* trigonal BaSi2 (space group P-3m1), +1.5% biaxial strain in the (10-10) plane, other dimensions held: DFT-HSE06 calculated band gap 0.00 eV [expt.: unstrained BaSi2 (orthorhombic, BaSi2 type, Pnma): band gap = 1.3 eV (300 K, indirect; one of two listed values)]
* intermetallic HfNbAg (space group No. 129): DFT-r2SCAN (remark: without LO-TO splitting) highest zone-center phonon 232 cm-1
* calcium gold carbide CaAuC2 (space group No. 38): vdW-DF3-opt1 volume 14.6 Å³/atom
* strontium copper magnesium phosphide Sr3Cu2Mg2P4 (space group No. 164): OFR2 formation energy -0.96 eV/atom
* intermetallic YAg2Ga2 (space group No. 139): DFT-r2SCAN lattice constant a 4.267 Å, lattice constant c 10.74 Å, density 7.546 g/cm³, mean distance to the nearest neighbour 2.645 Å
* Ag2In4Ni2Bi3Sb (space group No. 5): r²SCAN+rVV10 (remark: doubtful: the cell and its end members may not have kept one structure) energy of mixing from AgIn2NiBi2 and AgIn2NiSb2 in the F222 structure -3.831 meV/atom
* Li2LaYTe4 (space group P2/m): PET-MAD-S 1.6 (machine-learned potential) bulk modulus 32 GPa
* La4O4TeS (space group No. 65): PET-OMAD-S (machine-learned potential) shear modulus (Hill average) 31.40 GPa, Young's modulus (Hill average) 80.79 GPa, highest zone-centre vibration of the computed cell 516.9 cm⁻¹, energy of mixing from La2O2Te and La2O2S in the I4/mmm structure 9.703 meV/atom, Poisson's ratio (Hill average) 0.286, longitudinal speed of sound in a polycrystal 4.060 km/s
* intermetallic HfAu4Ga (space group No. 65): DFT-PBEsol density of states within about 0.2 eV of the Fermi level 0.245 states/eV per atom, shear modulus (Hill average) 29.72 GPa, Young's modulus (Hill average) 83.90 GPa, Drude plasma energy (mean over directions) 4.317 eV, resistivity times mean free path, ρλ (mean over directions) 21.46 10⁻¹⁶ Ω m², Poisson's ratio (Hill average) 0.411
* titanium vanadium cobalt arsenide TiVCo2As2 (space group No. 115): DFT-r2SCAN (remark: without LO-TO splitting) highest zone-center phonon 305 cm-1
* strontium carbide-I, -2.4% equibiaxial strain in (110): DFT-PBEsol energy relative to the unstrained cell 13.39 meV/atom, mean in-plane stress, positive in tension -4.545 GPa
* Lu4O4HF3 (space group No. 6): DFT-PBEsol mean electronic relative permittivity 3.841, long-wavelength refractive index (mean over directions) 1.960